Simulation summary

[r2SCAN with a full core hole] a-InGaZnO₄ (low density, 4.75 g/cc), O atom (neighbours Zn at 1.85 Å (which has 3 O), Zn at 1.93 Å (4 O), In at 2.04 Å (4 O); 2.91 Å from the defect) at an O vacancy (charge 0; the missing O was bonded to 1 In and 1 Ga; nearest metals In at 1.6 Å, Ga at 1.6 Å, In at 3.2 Å, Zn at 3.6 Å and Ga at 3.8 Å) (remark: such values missed their lab check; a learned potential made the glass): O K-edge onset energy relative to that of the same atom in the defect-free cell = 0.03 eV, shift of the intensity-weighted mean energy of the O K-edge absorption vs. the same atom with the defect absent = -0.13 eV
[r2SCAN with a full core hole] amorphous In-Ga mixed oxide with a molar In-to-Ga ratio of 3:1, O atom (neighbours Ga at 1.87 Å (which has 5 O), Ga at 1.92 Å (4 O), In at 2.33 Å (6 O), In at 2.45 Å (6 O); 1.84 Å from the defect) at an O vacancy (charge +2; the missing O was bonded to 3 In and 1 Ga; nearest metals In at 2.1 Å, Ga at 2.4 Å, In at 2.5 Å, In at 2.7 Å and Ga at 3.3 Å) (remark: such values missed their lab check; a learned potential made the glass): O K-edge onset energy relative to that of the same atom in the defect-free cell = -0.08 eV, shift of the intensity-weighted mean energy of the O K-edge absorption vs. the same atom with the defect absent = -0.16 eV
[r2SCAN with a full core hole] amorphous Ga-Zn mixed oxide with a molar Ga-to-Zn ratio of 2:1, O atom (of a hydroxyl; neighbours Ga at 1.88 Å (which has 4 O), Ga at 1.88 Å (4 O); H at 1.015 Å; 1.01 Å from the defect) at interstitial H (charge +1; as a hydroxyl; nearest metals Ga at 2.4 Å, Ga at 2.6 Å, Zn at 2.6 Å, Ga at 2.6 Å and Zn at 3.2 Å) (remark: such values missed their lab check; a learned potential made the glass): O K-edge onset energy relative to that of the same atom in the defect-free cell = 1.52 eV, shift of the intensity-weighted mean energy of the O K-edge absorption vs. the same atom with the defect absent = 1.22 eV
[r2SCAN with a full core hole] amorphous 4:1:1 indium-gallium-zinc oxide, O atom (neighbours In at 2.18 Å (which has 5 O), In at 2.26 Å (5 O), In at 2.31 Å (6 O), In at 2.35 Å (5 O); 2.15 Å from the defect) at an O vacancy (charge +2; the missing O was bonded to 2 In and 1 Zn; nearest metals Zn at 1.9 Å, In at 1.9 Å, In at 2.3 Å, In at 3.1 Å and In at 3.2 Å) (remark: such values missed their lab check; a learned potential made the glass): O K-edge onset energy relative to that of the same atom in the defect-free cell = 0.00 eV, shift of the intensity-weighted mean energy of the O K-edge absorption vs. the same atom with the defect absent = -0.30 eV